{"formula": "ordered Sn0.5Ge0.5Te", "sg": "Pm", "xc": "hybrid DFT (HSE06)", "calculated bandgap [eV]": 0.31}
{"formula": "In5P3Sb2", "sg": "Imm2", "case": "(100) surface, 8.6 Å film", "xc": "DFT (PBEsol)", "conduction band minimum below the vacuum level [eV]": 3.91}
{"formula": "Cd2SeTe", "sg": "P3m1", "case": "(11-20) surface, 4.5 Å film", "xc": "optB88-vdW", "remark": "doubtful: it includes the strain energy of another functional's geometry", "surface formation energy [J/m²]": 0.30}
{"formula": "(11-20) hexagonal zinc telluride surface", "sg": "P63mc", "case": "slab thickness = 8.5 Å", "xc": "DFT (PBEsol)", "valence band maximum below the vacuum level [eV]": 5.35, "experiment": "ZnTe (F-43m): ionisation energy = 5.79 eV"}
{"formula": "ordered LiTa0.5Nb0.5S3", "sg": "R3", "xc": "LAK", "remark": "doubtful: it includes the strain energy of another functional's geometry", "ΔHf [eV atom⁻¹]": -1.18}
{"formula": "Bi2Sb2Se3STe2", "sg": "Pm", "xc": "PBE+D3(BJ)", "mean separation ⟨d⟩ between selenium and its 3 closest neighbors [Å]": 2.847, "mean separation ⟨d⟩ between sulfur and its 3 closest neighbors [Å]": 2.720}
{"formula": "AlBP2", "sg": "P3m1", "xc": "DFT (PBEsol)", "lattice parameter along the a axis [Å]": 3.490, "length of lattice vector c [Å]": 5.998, "density [g/cm³]": 2.618, "average nearest-neighbor distance ⟨dNN⟩ [Å]": 2.082, "minimum distance between any two atoms [Å]": 1.979}
{"formula": "(001) ordered ScTa0.5Nb0.5O4 surface", "sg": "Immm", "case": "slab thickness = 6.8 Å", "xc": "DFT (PBEsol)", "conduction band minimum below the vacuum level [eV]": 4.02}